Simulation summary

[r2SCAN+rVV10] clean platinum (111) surface, reaction MoCl5 → MoCl4* + Cl* at a full inhibitor layer of butanethiol (bound by BuSH → C4H9S* + ½ H2; 5.4 per nm²), 1.67 nm² cell (remark: not checked against measurements; the inhibitors move aside, over an unknown barrier): energy of the adsorbed products relative to the separated reactants = 0.32 eV